According to r²SCAN, triclinic Ba₃N₈O₈Si₈Sr (P1) (remark: signs depend on the cell's orientation) has a Pockels coefficient (r32) of 0.06 pm/V, a Pockels coefficient (r43) of -0.04 pm/V, a Pockels coefficient (r13) of 0.02 pm/V, a Pockels coefficient (r33) of 0.01 pm/V, a Pockels coefficient (r41) of -0.01 pm/V and a Pockels coefficient (r12) of 0.00 pm/V. According to r²SCAN, orthorhombic BPd₃ (Pnma) (T = 300 K) has a cubic forces at classical thermal displacements percent of harmonic of 20, a four phonon percent of heat carrying phonons scattering of 7 and a tunnelling percent of conductivity of 10. According to r²SCAN+U, rhombohedral Ni₂O₆SbSc (R3) (T = 300 K) has a lattice thermal conductivity within one 100 nm grain (a) of 7.1 W/(m K), a lattice thermal conductivity within one 100 nm grain (b) of 7.1 W/(m K) and a lattice thermal conductivity within one 100 nm grain (c) of 7.4 W/(m K). At the r²SCAN+rVV10 level, orthorhombic CsGdS₄Si (P2₁2₁2₁) shows a mean on site force constant (Cs) of 29 N/m, a mean on site force constant (Gd) of 125 N/m, a mean on site force constant (Si) of 323 N/m and a mean on site force constant (S) of 141 N/m. According to r²SCAN, monoclinic GeHfO₅Sr (C2/c) has an energy of formation of -3.0 eV/atom. At the r²SCAN+U level, CoSnO3 (R3c) shows a rms displacement at 298 K (Co, c) of 0.077 Å, a rms displacement at 298 K (Co, perpendicular to c) of 0.065 Å, a rms displacement at 298 K (Sn, c) of 0.057 Å, a rms displacement at 298 K (Sn, perpendicular to c) of 0.054 Å, a rms displacement at 298 K (O, c) of 0.079 Å and a rms displacement at 298 K (O, perpendicular to c) of 0.070 Å. At the r²SCAN level, SrInAsO (P63mc) (at 600 K) shows a lattice thermal conductivity (a) of 2.7 W/(m K), a lattice thermal conductivity (b) of 2.7 W/(m K) and a lattice thermal conductivity (c) of 1.7 W/(m K). At the r²SCAN+rVV10 level, orthorhombic IPaS₂ (Pmmn) shows a vibrational free energy (50 K) of 30 meV/atom, a vibrational free energy (100 K) of 25 meV/atom, a vibrational free energy (200 K) of 3 meV/atom, a vibrational free energy (298 K) of -30 meV/atom, a vibrational free energy (600 K) of -172 meV/atom and a vibrational free energy (1000 K) of -420 meV/atom.